rhombohedral MnS (manganous sulfide) [R3̄m] by DFT (LDA) -> largest local spin magnetic moment μ_spin 3.835 Bohr magnetons [experiment: MnS (α, Fm-3m): ordered moment 5 μB (for Mn, low temperature, neutron diffraction)]